Relaxed structures from a DFT study of these cases:
- isopropoxodimethylaluminium adsorbed on a full inhibitor layer of butanethiol (bound by BuSH → C4H9S* + ½ H2; 6.1 per nm²) on bare W(110)
- the reaction AlMe2(OiPr) → AlMe(OiPr)* + Me* (AlMe2(OiPr) = isopropoxodimethylaluminium) at a full inhibitor layer of butanethiol (bound by BuSH → C4H9S* + ½ H2; 6.1 per nm²) on bare W(110)
- the reaction AlMe2(OiPr) → AlC4H10O* + CH3* (AlMe2(OiPr) = isopropoxodimethylaluminium) at a full inhibitor layer of butanethiol (bound by BuSH → C4H9S* + ½ H2; 6.1 per nm²) on bare W(110)
- the reaction [C4H9S]* + AlMe2(OiPr) → Me* + [C4H9S]AlMe(OiPr) (AlMe2(OiPr) = isopropoxodimethylaluminium) at a full inhibitor layer of butanethiol (bound by BuSH → C4H9S* + ½ H2; 6.1 per nm²) on bare W(110)
- isopropoxodimethylaluminium adsorbed on a full inhibitor layer of butanethiol (bound by BuSH → C4H9S* + ½ H2; 6.1 per nm²), less one molecule per cell, on bare W(110)
- the reaction AlMe2(OiPr) → AlMe(OiPr)* + Me* (AlMe2(OiPr) = isopropoxodimethylaluminium) at a full inhibitor layer of butanethiol (bound by BuSH → C4H9S* + ½ H2; 6.1 per nm²), less one molecule per cell, on bare W(110)
- the reaction [C4H9S]* + AlMe2(OiPr) → Me* + [C4H9S]AlMe(OiPr) (AlMe2(OiPr) = isopropoxodimethylaluminium) at a full inhibitor layer of butanethiol (bound by BuSH → C4H9S* + ½ H2; 6.1 per nm²), less one molecule per cell, on bare W(110)
- the reaction AlMe2(OiPr) → AlC4H10O* + CH3* (AlMe2(OiPr) = isopropoxodimethylaluminium) at a full inhibitor layer of butanethiol (bound by BuSH → C4H9S* + ½ H2; 6.1 per nm²), less one molecule per cell, on bare W(110)

They can include metastable forms and reference structures, such as a clean host or a free molecule. Learned potentials proposed many of the starting structures, and made any amorphous part.

A slab (AlC41H94OS9W84), relaxed in r2SCAN+rVV10 with the first 42 atoms held:
230
Lattice="12.9382 0 0 -5.9863 11.47 0 0 0 32.5" pbc="T T F"
W 3.862 0.273 6
W 11.586 0.819 6
W 6.373 1.365 6
W 1.159 1.912 6
W 8.883 2.458 6
W 3.669 3.004 6
W -1.545 3.55 6
W 6.179 4.096 6
W 0.965 4.643 6
W 8.69 5.189 6
W 3.476 5.735 6
W -1.738 6.281 6
W 5.986 6.827 6
W 0.772 7.374 6
W 8.497 7.92 6
W 3.283 8.466 6
W -1.931 9.012 6
W 5.793 9.558 6
W 0.579 10.104 6
W -4.635 10.651 6
W 3.09 11.197 6
W 0 0 8.235
W 7.724 0.546 8.235
W 2.51 1.092 8.235
W 10.235 1.639 8.235
W 5.021 2.185 8.235
W -0.193 2.731 8.235
W 7.531 3.277 8.235
W 2.317 3.823 8.235
W 10.042 4.37 8.235
W 4.828 4.916 8.235
W -0.386 5.462 8.235
W 7.338 6.008 8.235
W 2.124 6.554 8.235
W -3.09 7.101 8.235
W 4.635 7.647 8.235
W -0.579 8.193 8.235
W 7.145 8.739 8.235
W 1.931 9.285 8.235
W -3.283 9.832 8.235
W 4.441 10.378 8.235
W -0.772 10.924 8.235
W 6.383 1.366 10.436
W 6.17 4.086 10.432
W 0.944 4.643 10.441
W -1.75 6.286 10.443
W 5.798 9.568 10.444
W 3.086 11.193 10.445
W 3.866 0.275 10.477
W 11.575 0.828 10.476
W 1.163 1.916 10.509
W 8.876 2.457 10.465
W 3.671 2.997 10.48
W -1.561 3.547 10.471
W 8.694 5.2 10.498
W 3.47 5.723 10.502
W 5.981 6.83 10.502
W 0.787 7.372 10.471
W 8.497 7.921 10.482
W 3.291 8.462 10.471
W -1.926 9.001 10.467
W 0.59 10.109 10.47
W -4.631 10.654 10.486
W 7.733 0.565 12.625
W 5.071 2.202 12.587
W -0.453 5.404 12.592
W 7.281 5.911 12.614
W 2.107 6.539 12.636
W -0.574 8.245 12.629
W -3.235 9.885 12.626
W 4.493 10.352 12.599
W 0.059 0.031 12.706
W 10.226 1.583 12.691
W -0.219 2.746 12.657
W 7.554 3.268 12.681
W 2.25 3.794 12.711
W 10.033 4.397 12.67
W 4.831 4.912 12.719
W 4.639 7.649 12.722
W 7.11 8.738 12.708
W 1.934 9.22 12.695
W -0.75 10.912 12.674
W 2.53 1.087 12.757
W -3.068 7.139 12.803
C 5.368 9.133 14.345
S 3.602 2.746 14.443
S 8.113 7.288 14.429
S 1.04 5.191 14.477
H 4.966 10.214 14.515
S -4.293 10.971 14.532
S 11.838 1.476 14.557
H 1.455 8.307 14.551
S 6.498 0.053 14.721
S 8.947 3.292 14.657
S 4.233 6.212 14.664
S -1.472 7.436 14.734
H 6.419 9.307 14.676
Al 2.81 10.868 14.815
C 2.136 8.984 15.129
H 4.895 8.603 15.165
H 2.94 8.339 15.471
H 5.669 2.102 15.784
H -1.429 3.5 15.823
H -0.447 9.297 15.835
H -2.167 9.573 15.776
H 0.262 2.973 15.884
H 8.399 5.257 15.927
H 0.62 7.043 15.902
C -0.773 2.643 15.992
H 3.112 4.473 16.006
H 5.991 7.268 15.988
H -3.8 8.625 16.047
C -1.41 8.817 15.999
H 1.501 9.254 15.98
H 3.173 0.552 16.071
H 1.544 1.25 16.116
C 6.345 1.303 16.072
H 7.19 3.982 16.102
C 8.261 4.201 16.119
C 1.195 6.14 16.082
H 2.246 6.401 16.142
C 2.112 0.323 16.153
H 7.353 1.708 16.175
C 3.706 3.579 16.167
H 4.757 3.865 16.211
C 5.311 6.447 16.173
C 8.243 8.025 16.153
H 7.394 8.707 16.216
H 5.905 5.538 16.262
O 3.44 11.27 16.403
H 5.6 9.797 16.845
H 4.899 0.218 17.239
H -0.377 5.262 17.246
C 5.939 0.546 17.322
H -0.412 1.003 17.289
H 10.871 1.542 17.282
C 11.903 1.901 17.286
C 0.705 5.42 17.311
H 3.905 7.636 17.279
H 3.107 9.463 17.348
H -5.221 10.589 17.315
H 2.228 2.6 17.369
H 9.009 2.625 17.366
C 3.288 2.845 17.415
C 8.901 3.716 17.409
H 1.154 4.428 17.373
H 3.679 5.916 17.424
H 7.426 6.473 17.383
H 9.171 6.497 17.362
C 4.442 6.689 17.393
C 8.285 7.136 17.38
H -0.89 7.31 17.414
C -1.496 8.214 17.393
H -3.544 10.086 17.379
C -4.194 10.958 17.377
H 0.542 11.096 17.353
H 3.827 1.906 17.5
H 9.918 4.118 17.479
C 3.628 10.418 17.514
H -2.503 7.868 17.581
C 5.098 10.108 17.761
H 5.61 10.982 18.157
H -0.008 9.406 18.38
H -1.611 10.088 18.436
C -0.74 2.706 18.546
H 0.311 3.006 18.541
H -1.308 3.64 18.534
H 7.075 3.76 18.53
H 0.661 7.228 18.49
C -1.063 9.147 18.519
H 5.184 9.312 18.502
C 6.171 1.332 18.606
H 7.221 1.624 18.627
H 5.605 2.263 18.572
H 2.941 4.598 18.591
C 1.06 6.216 18.57
H 2.138 6.355 18.607
H 7.406 8.65 18.632
H -3.81 8.662 18.634
C 1.981 0.252 18.685
H 3.012 0.601 18.743
H 1.365 1.151 18.654
C 3.54 3.694 18.664
H 4.582 4.027 18.667
C 8.105 4.102 18.651
H 8.049 5.181 18.72
C 5.192 6.698 18.717
H 5.958 7.465 18.671
C 8.276 7.989 18.653
H 1.964 11.069 18.719
H 5.725 5.75 18.842
C 3.045 11.034 18.773
H 9.407 0.581 18.891
H 3.327 10.457 19.658
C 11.907 1.956 19.838
H 3.712 7.863 19.799
H 4.794 0.274 19.932
C 5.839 0.59 19.896
H -0.479 1.016 19.889
H 10.848 1.716 19.93
H -0.499 5.458 19.883
C 0.589 5.569 19.864
C 4.316 6.961 19.937
C -1.262 8.585 19.92
H -5.318 10.516 19.944
H 8.699 2.478 19.976
H 2.181 2.698 20.045
C 3.222 3.023 19.995
C 8.68 3.57 19.955
H 1.018 4.575 19.992
H 9.19 6.574 20.03
C 8.317 7.23 19.974
C -4.317 10.956 19.963
H 0.459 11.161 20.015
H 9.706 3.918 20.102
H 3.632 6.136 20.138
H 7.432 6.615 20.134
H -0.687 7.675 20.077
H -2.306 8.341 20.111
H -3.602 10.151 20.137
H 3.847 2.151 20.176
H -0.752 2.553 20.71
H 0.879 6.167 20.732
H -0.95 9.307 20.678
H 1.72 0.158 20.823
H 6.023 1.228 20.764
H 3.388 3.724 20.816
H 8.091 3.908 20.812
H 4.929 7.105 20.83
H 8.381 7.936 20.806

A slab (C36H81S9W84), relaxed in r2SCAN+rVV10 with the first 42 atoms held:
210
Lattice="12.9382 0 0 -5.9863 11.47 0 0 0 27.5" pbc="T T F"
W 3.862 0.273 6
W 11.586 0.819 6
W 6.373 1.365 6
W 1.159 1.912 6
W 8.883 2.458 6
W 3.669 3.004 6
W -1.545 3.55 6
W 6.179 4.096 6
W 0.965 4.643 6
W 8.69 5.189 6
W 3.476 5.735 6
W -1.738 6.281 6
W 5.986 6.827 6
W 0.772 7.374 6
W 8.497 7.92 6
W 3.283 8.466 6
W -1.931 9.012 6
W 5.793 9.558 6
W 0.579 10.104 6
W -4.635 10.651 6
W 3.09 11.197 6
W 0 0 8.235
W 7.724 0.546 8.235
W 2.51 1.092 8.235
W 10.235 1.639 8.235
W 5.021 2.185 8.235
W -0.193 2.731 8.235
W 7.531 3.277 8.235
W 2.317 3.823 8.235
W 10.042 4.37 8.235
W 4.828 4.916 8.235
W -0.386 5.462 8.235
W 7.338 6.008 8.235
W 2.124 6.554 8.235
W -3.09 7.101 8.235
W 4.635 7.647 8.235
W -0.579 8.193 8.235
W 7.145 8.739 8.235
W 1.931 9.285 8.235
W -3.283 9.832 8.235
W 4.441 10.378 8.235
W -0.772 10.924 8.235
W 3.86 0.265 10.447
W 8.88 2.475 10.44
W 3.685 2.992 10.443
W 11.587 0.832 10.491
W 6.382 1.354 10.451
W 1.167 1.914 10.492
W -1.534 3.567 10.493
W 6.167 4.099 10.456
W 0.972 4.639 10.494
W 8.699 5.203 10.486
W 3.466 5.723 10.496
W -1.744 6.283 10.456
W 5.992 6.833 10.457
W 0.754 7.36 10.492
W 8.492 7.926 10.467
W 3.276 8.453 10.469
W -1.928 8.993 10.474
W 5.782 9.583 10.466
W 0.579 10.091 10.469
W -4.631 10.646 10.456
W 3.097 11.202 10.474
W 7.74 0.548 12.596
W 2.522 1.096 12.629
W 5.031 2.158 12.621
W -0.19 2.708 12.617
W 7.557 3.238 12.65
W 4.855 4.922 12.637
W 7.281 5.922 12.635
W -0.598 8.199 12.646
W 7.103 8.727 12.619
W -3.24 9.864 12.637
W 4.405 10.297 12.631
W 10.227 1.627 12.693
W 2.353 3.78 12.747
W 10.05 4.372 12.664
W 2.129 6.609 12.688
W 4.633 7.645 12.681
W 1.894 9.293 12.672
W -0.782 10.925 12.656
W -0.426 5.492 12.777
W -3.101 7.11 12.763
W -5.933 11.44 12.764
S 11.251 0.28 14.413
S 7.997 7.413 14.374
S 4.17 3.397 14.51
S 0.678 4.114 14.456
S 0.829 10.681 14.488
S -4.119 11.099 14.533
S 9.034 3.209 14.579
S -1.486 6.822 14.628
S 3.473 6.933 14.715
H 7.01 1.387 15.546
H 3.732 0.553 15.725
H 6.038 4.202 15.749
H -1.333 9.005 15.709
H 2.504 8.966 15.676
C 7.396 0.404 15.832
H 8.488 0.419 15.77
H 0.221 8.152 15.769
H 8.247 5.086 15.854
C -0.855 8.048 15.937
C 2.672 0.49 15.986
H -0.185 1.14 16.041
H 2.265 1.504 16.01
C 4.98 4.163 16.005
C 3.288 8.273 15.99
H 4.236 8.818 15.979
C 11.687 0.914 16.104
H 2.196 4.887 16.115
H 4.596 5.184 16.055
H 11.131 1.85 16.174
C 8.616 4.107 16.163
C 1.117 4.726 16.166
H 0.631 5.7 16.223
C 8.333 7.68 16.158
H -4.227 8.705 16.186
H 9.148 6.997 16.396
H 7.786 3.533 16.584
H -2.35 4.744 16.731
H 6.262 7.981 16.686
C 7.154 7.488 17.09
H 5.932 10.501 17.118
H 5.132 2.38 17.206
H 1.186 2.837 17.194
C 9.754 4.173 17.156
H 6.911 6.423 17.165
H -3.121 10.2 17.2
H 4.312 11.171 17.206
H -0.183 11.444 17.198
C 0.913 11.412 17.183
C 5.374 11.439 17.237
H 10.123 3.158 17.342
C 4.687 3.38 17.267
H -0.353 3.667 17.339
C 0.73 3.826 17.319
C -1.175 7.554 17.338
C 3.015 7.649 17.348
H 1.182 10.361 17.318
C -3.568 11.199 17.272
H 3.606 3.224 17.359
H 1.983 7.279 17.389
H -2.254 7.41 17.447
H -4.647 11.043 17.399
H -0.726 6.567 17.5
H 3.653 6.765 17.478
C 7.458 0.759 18.345
H 8.553 0.778 18.279
H 7.135 1.803 18.25
H 9.059 5.831 18.34
H 0.379 8.652 18.348
H -1.146 9.498 18.257
H 4.061 0.534 18.405
H 6.282 4.261 18.407
C -0.703 8.511 18.429
H 2.709 9.529 18.361
C 2.974 0.442 18.5
H 2.595 1.468 18.518
C 5.201 4.113 18.503
C 9.311 4.777 18.486
H 4.768 5.121 18.522
C 7.502 8.056 18.474
C 3.275 8.603 18.506
H 4.328 8.901 18.478
H 7.361 9.141 18.457
C 11.696 0.627 18.576
H -0.172 0.863 18.6
H 11.181 1.594 18.629
C 1.193 4.436 18.645
H 2.266 4.652 18.586
H 8.572 7.91 18.667
H 8.387 4.285 18.812
H 0.707 5.41 18.778
H -1.624 5.063 19.256
H 5.633 7.518 19.437
C 10.36 4.643 19.578
C 6.706 7.435 19.612
C 7.035 0.201 19.7
H 6.94 6.372 19.712
H 5.946 0.15 19.783
H 5.325 2.396 19.823
H 1.446 2.606 19.791
C 4.887 3.396 19.808
H 10.524 3.591 19.825
C -1.052 8.025 19.829
H -2.983 10.182 19.808
H 5.843 10.292 19.782
H 1.43 10.657 19.843
H 4.261 11.067 19.819
C -3.363 11.206 19.802
C 5.336 11.26 19.792
H -0.153 3.321 19.932
H 3.809 3.285 19.945
C 0.909 3.554 19.854
H 1.869 7.778 19.938
H -2.129 7.86 19.932
C 2.938 7.996 19.86
H -4.447 11.155 19.941
H 3.472 7.054 20.014
H -0.558 7.077 20.055
H 7.404 0.816 20.524
H 10.062 5.157 20.494
H 6.928 7.921 20.565
H -0.748 8.748 20.589
H 3.046 0.255 20.665
H 11.595 0.3 20.719
H 5.278 3.945 20.668
H 3.203 8.666 20.682
H 1.215 4.046 20.781

A slab (AlC37H85OS8W84), relaxed in r2SCAN+rVV10 with the first 42 atoms held:
216
Lattice="12.9382 0 0 -5.9863 11.47 0 0 0 30" pbc="T T F"
W 3.862 0.273 6
W 11.586 0.819 6
W 6.373 1.365 6
W 1.159 1.912 6
W 8.883 2.458 6
W 3.669 3.004 6
W -1.545 3.55 6
W 6.179 4.096 6
W 0.965 4.643 6
W 8.69 5.189 6
W 3.476 5.735 6
W -1.738 6.281 6
W 5.986 6.827 6
W 0.772 7.374 6
W 8.497 7.92 6
W 3.283 8.466 6
W -1.931 9.012 6
W 5.793 9.558 6
W 0.579 10.104 6
W -4.635 10.651 6
W 3.09 11.197 6
W 0 0 8.235
W 7.724 0.546 8.235
W 2.51 1.092 8.235
W 10.235 1.639 8.235
W 5.021 2.185 8.235
W -0.193 2.731 8.235
W 7.531 3.277 8.235
W 2.317 3.823 8.235
W 10.042 4.37 8.235
W 4.828 4.916 8.235
W -0.386 5.462 8.235
W 7.338 6.008 8.235
W 2.124 6.554 8.235
W -3.09 7.101 8.235
W 4.635 7.647 8.235
W -0.579 8.193 8.235
W 7.145 8.739 8.235
W 1.931 9.285 8.235
W -3.283 9.832 8.235
W 4.441 10.378 8.235
W -0.772 10.924 8.235
W 3.857 0.274 10.453
W 11.585 0.816 10.486
W 6.377 1.356 10.458
W 1.167 1.914 10.49
W 8.882 2.465 10.464
W 3.683 3.002 10.456
W -1.547 3.559 10.49
W 6.17 4.102 10.46
W 0.958 4.63 10.482
W 8.693 5.185 10.454
W 3.466 5.728 10.497
W -1.746 6.292 10.456
W 5.982 6.825 10.466
W 0.771 7.361 10.497
W 8.486 7.92 10.458
W 3.279 8.46 10.453
W -1.922 9.006 10.46
W 5.799 9.567 10.487
W 0.579 10.099 10.465
W -4.629 10.653 10.465
W 3.095 11.207 10.486
W 7.712 0.553 12.617
W 2.513 1.081 12.625
W 5.018 2.169 12.641
W -0.224 2.679 12.607
W 7.513 3.269 12.643
W 10.031 4.368 12.625
W 7.338 5.994 12.645
W 2.164 6.619 12.618
W -3.103 7.091 12.642
W 7.157 8.73 12.62
W -3.281 9.811 12.643
W 4.417 10.338 12.625
W -0.786 10.917 12.643
W 4.826 4.928 12.651
W 4.632 7.627 12.685
W -0.568 8.196 12.651
W 1.915 9.273 12.684
W 10.206 1.63 12.769
W 2.343 3.801 12.767
W -0.417 5.475 12.768
W 6.957 11.441 12.768
S 0.594 4.027 14.406
S 11.187 0.161 14.513
S 9.05 3.139 14.545
S 4.126 3.446 14.524
S -1.556 6.888 14.526
S 6.375 7.258 14.489
S 0.781 10.648 14.482
S -4.106 11.111 14.548
H 6.615 1.239 15.716
H 8.265 8.07 15.734
H 4.6 8.982 15.7
H 3.123 9.872 15.709
H 3.817 0.394 15.777
H 5.884 4.507 15.794
H 8.836 5.202 15.783
H -1.415 8.942 15.788
C 7.149 0.31 15.935
H 8.222 0.515 15.911
H 6.875 9.151 15.939
C 2.748 0.446 16.005
H 2.45 1.498 16.011
C 9.376 4.276 16.003
C 4.821 4.363 16.008
H 10.447 4.495 16.003
H 4.33 5.339 16.013
C -1.048 7.933 16.001
H 0.045 7.949 15.992
C 7.194 8.107 15.956
C 0.677 4.155 16.248
C 4.054 9.74 16.269
C 4.835 11.032 16.26
H 1.742 4.199 16.489
H 0.22 5.117 16.493
H 0.426 2.049 16.594
H -1.068 2.953 16.598
H 10.286 0.392 16.733
H 5.816 10.943 16.737
C -0.022 2.993 16.924
H 3.523 7.155 16.975
H 2.016 8.044 17.031
H 5.08 2.603 17.21
H 7.837 3.43 17.235
H 7.224 6.386 17.237
H -2.713 7.364 17.232
C 6.822 7.406 17.247
H -3.273 10.155 17.23
H -0.364 11.009 17.229
C 0.726 11.122 17.227
H 9.377 2.604 17.348
C 4.58 3.577 17.281
C 8.921 3.601 17.282
H 5.734 7.299 17.305
C -1.617 7.361 17.284
H 1.134 10.106 17.275
C -3.62 11.195 17.283
H 3.511 3.355 17.387
H -1.326 6.308 17.384
H -4.714 11.14 17.356
C 2.963 7.892 17.558
C 3.741 9.198 17.657
H 4.666 9.04 18.222
H 3.168 9.934 18.23
H 8.245 0.577 18.417
C 0.048 3.105 18.444
H 6.129 4.532 18.432
H -1.451 9.174 18.434
H 6.958 9.184 18.449
C 2.917 0.399 18.536
C 7.16 0.425 18.463
H 4.006 0.491 18.453
H 6.72 1.428 18.456
C 5.058 4.319 18.526
C 9.273 4.394 18.536
H 8.85 5.403 18.464
H 2.758 7.48 18.545
C -1.151 8.124 18.521
H -0.055 8.128 18.548
C 7.319 8.148 18.484
H 8.413 8.217 18.455
H 2.537 1.425 18.583
H 10.36 4.531 18.575
H 4.565 5.297 18.577
H 11.219 1.92 18.843
H 1.098 3.143 18.759
H -0.389 4.06 18.759
H -0.223 0.992 18.851
C -0.665 1.951 19.133
H 1.225 10.159 19.748
H 5.278 2.559 19.782
C 4.793 3.539 19.807
H 7.708 3.599 19.815
C 8.794 3.72 19.815
H 1.033 6.452 19.783
C -1.698 7.531 19.814
H 5.775 7.461 19.849
C 6.867 7.493 19.784
H -2.791 7.551 19.829
H -3.051 10.104 19.802
C -3.435 11.127 19.815
C 0.811 11.179 19.757
H 9.234 2.724 19.922
H 3.722 3.368 19.949
H -1.391 6.487 19.925
H 7.23 6.463 19.853
H -4.519 11.067 19.938
H -0.271 11.064 19.868
H 2.539 5.538 19.957
H 3.967 11.424 20.126
H -0.621 2.032 20.221
H 5.13 10.131 20.378
C 1.676 5.936 20.498
H 7.166 0.244 20.635
H 2.96 0.155 20.698
H 5.164 4.072 20.686
H 9.066 4.3 20.7
H 7.238 8.036 20.656
H -1.341 8.077 20.69
H 1.117 5.098 20.922
C 4.344 10.712 20.867
O 2.84 7.973 21.017
C 2.139 6.881 21.594
Al 2.924 9.586 21.577
H 4.81 11.307 21.659
H 3.95 5.829 22.07
H 1.252 7.252 22.133
C 3.05 6.172 22.585
H 0.672 9.881 22.764
H 2.554 5.309 23.034
C 1.715 10.089 23.024
H 1.781 11.15 23.278
H 3.351 6.85 23.388
H 1.924 9.527 23.94

A slab (AlC37H85OS8W84), relaxed in r2SCAN+rVV10 with the first 42 atoms held:
216
Lattice="12.9382 0 0 -5.9863 11.47 0 0 0 30" pbc="T T F"
W 3.862 0.273 6
W 11.586 0.819 6
W 6.373 1.365 6
W 1.159 1.912 6
W 8.883 2.458 6
W 3.669 3.004 6
W -1.545 3.55 6
W 6.179 4.096 6
W 0.965 4.643 6
W 8.69 5.189 6
W 3.476 5.735 6
W -1.738 6.281 6
W 5.986 6.827 6
W 0.772 7.374 6
W 8.497 7.92 6
W 3.283 8.466 6
W -1.931 9.012 6
W 5.793 9.558 6
W 0.579 10.104 6
W -4.635 10.651 6
W 3.09 11.197 6
W 0 0 8.235
W 7.724 0.546 8.235
W 2.51 1.092 8.235
W 10.235 1.639 8.235
W 5.021 2.185 8.235
W -0.193 2.731 8.235
W 7.531 3.277 8.235
W 2.317 3.823 8.235
W 10.042 4.37 8.235
W 4.828 4.916 8.235
W -0.386 5.462 8.235
W 7.338 6.008 8.235
W 2.124 6.554 8.235
W -3.09 7.101 8.235
W 4.635 7.647 8.235
W -0.579 8.193 8.235
W 7.145 8.739 8.235
W 1.931 9.285 8.235
W -3.283 9.832 8.235
W 4.441 10.378 8.235
W -0.772 10.924 8.235
W 3.855 0.275 10.452
W 11.585 0.817 10.487
W 6.378 1.355 10.456
W 1.163 1.914 10.498
W 8.883 2.464 10.466
W 3.681 3.001 10.451
W -1.545 3.556 10.497
W 6.171 4.101 10.459
W 0.959 4.631 10.485
W 8.695 5.184 10.453
W 3.466 5.729 10.497
W -1.746 6.29 10.451
W 5.982 6.825 10.465
W 0.771 7.361 10.497
W 8.485 7.92 10.456
W 3.278 8.459 10.453
W -1.923 9.007 10.458
W 5.8 9.567 10.486
W 0.579 10.099 10.464
W -4.63 10.654 10.466
W 3.095 11.207 10.486
W 7.709 0.55 12.615
W 2.513 1.085 12.624
W 5.019 2.168 12.636
W -0.22 2.686 12.618
W 7.513 3.27 12.64
W 10.035 4.368 12.623
W 4.827 4.928 12.649
W 7.34 5.993 12.645
W 2.164 6.62 12.62
W -3.104 7.091 12.637
W -0.568 8.199 12.648
W 7.156 8.728 12.616
W -3.28 9.812 12.64
W 4.414 10.332 12.62
W -0.788 10.919 12.643
W 4.631 7.625 12.687
W 1.913 9.271 12.686
W 10.206 1.63 12.776
W 2.347 3.798 12.762
W -0.422 5.477 12.764
W 6.958 11.44 12.777
S 0.64 4.105 14.434
S 11.169 0.135 14.512
S 9.063 3.113 14.535
S 4.144 3.436 14.522
S -1.57 6.904 14.52
S 6.373 7.253 14.486
S 0.772 10.64 14.485
S -4.143 11.112 14.533
H 6.616 1.248 15.688
H 8.273 8.09 15.699
H 4.581 8.95 15.714
H 3.1 9.835 15.724
H 3.712 0.471 15.812
H 5.973 4.404 15.762
H 8.908 5.156 15.806
H -1.566 8.962 15.774
C 7.153 0.322 15.916
H 8.225 0.53 15.878
H 2.334 1.588 15.907
H 10.544 4.472 15.906
C 7.204 8.125 15.93
H 6.881 9.169 15.904
C 2.632 0.539 15.982
C 9.479 4.238 15.98
C 4.905 4.328 15.99
H 4.478 5.335 15.995
C -1.126 7.984 15.991
H -0.037 8.083 15.986
C 0.99 4.659 16.18
H 2.079 4.709 16.24
H 0.586 5.671 16.235
C 4.034 9.71 16.28
C 4.811 11.006 16.262
H 10.257 0.365 16.727
H 5.79 10.923 16.743
H 3.499 7.13 17.017
H 0.777 2.722 17.088
H -0.689 3.681 17.101
H 1.99 8.016 17.11
H 5.051 2.556 17.192
C 0.399 3.741 17.229
H 7.242 6.418 17.229
H -2.743 7.244 17.191
C 6.851 7.442 17.235
C 0.75 11.166 17.231
H 8.06 3.257 17.252
C 9.118 3.547 17.28
C 4.628 3.566 17.27
H 5.763 7.348 17.318
C -1.656 7.371 17.271
H 1.167 10.155 17.303
H -3.551 10.294 17.253
H -0.34 11.045 17.253
C -3.796 11.364 17.279
H 9.687 2.611 17.364
H 3.547 3.427 17.39
H -1.245 6.362 17.396
H -4.89 11.421 17.361
C 2.955 7.873 17.608
C 3.733 9.181 17.678
H 4.661 9.032 18.239
H 3.163 9.923 18.248
H 8.275 0.697 18.344
H 3.91 0.496 18.429
C 7.198 0.517 18.43
H 6.73 1.507 18.4
H 6.27 4.393 18.39
H 8.835 5.351 18.422
C 7.385 8.198 18.448
H 8.478 8.245 18.393
H -1.753 9.209 18.387
H 7.043 9.239 18.397
C 2.817 0.535 18.514
H 2.56 1.6 18.538
C 5.186 4.272 18.503
C 9.383 4.406 18.512
H 10.443 4.682 18.54
C -1.322 8.207 18.504
C 0.729 4.225 18.64
H 4.778 5.288 18.552
H 2.777 7.463 18.604
H -0.237 8.352 18.558
H 1.818 4.29 18.753
H 0.355 5.248 18.768
H 10.38 0.398 19.391
H 0.52 2.297 19.611
H -0.944 3.274 19.642
C 0.146 3.318 19.715
H 5.276 2.512 19.776
C 4.877 3.53 19.797
H 7.932 3.458 19.819
C 8.997 3.705 19.808
H 7.263 6.534 19.84
H -2.905 7.413 19.765
C -1.824 7.572 19.796
C 6.945 7.579 19.768
H -3.336 10.28 19.822
H 1.4 10.327 19.81
H 5.657 10.717 19.789
C -3.616 11.337 19.808
C 0.912 11.309 19.76
H 9.551 2.768 19.927
H 5.856 7.604 19.867
H -0.159 11.127 19.889
H -4.703 11.386 19.917
H 3.798 3.452 19.957
H -1.355 6.597 19.96
C 4.905 11.38 20.227
H 1.257 7.462 20.32
H 3.448 6.14 20.49
H 7.229 0.446 20.608
H 7.367 8.116 20.622
H 2.817 0.346 20.682
H 0.4 3.669 20.718
H 5.304 4.041 20.662
H 9.205 4.329 20.68
H -1.6 8.196 20.663
H 11.413 0.697 20.78
O 3.489 8.732 21.052
C 1.344 7.68 21.388
Al 3.682 10.394 21.378
C 3.5 6.399 21.551
H 0.854 8.637 21.58
H 4.553 6.455 21.834
C 2.809 7.729 21.791
H 0.809 6.906 21.942
H 3.027 5.599 22.125
H 8.765 0.748 22.95
H 2.864 7.964 22.866
C 2.849 11.127 22.981
H 1.841 10.736 23.14
H 3.426 10.875 23.876
